{"compound": "SrCrNiP₂", "space_group": "I4̄m2", "system": "(100) slab, 7.6 Å film", "method": "DFT-r2SCAN", "remark": "doubtful", "work function [eV]": 4.00}
{"compound": "Nb₂TaMo₅W", "space_group": "Cm", "method": "r2SCAN+D3(BJ)", "density of states within about 0.4 eV of the Fermi level [states/eV per atom]": 0.496}
{"compound": "rhombohedral perovskite BiAlO₃", "system": "bismuth-site yttrium, 12.5% Y", "method": "DFT-HSE06", "theoretical widest gap near the Fermi level [eV]": 4.374, "theoretical gap between filled and empty levels [eV]": 4.374}
{"compound": "Zr₂O", "space_group": "Pnnm", "system": "(001) slab, 9.6 Å film", "method": "DFT-PBEsol", "density of states within about 0.2 eV of the Fermi level [states/eV per atom]": 0.771}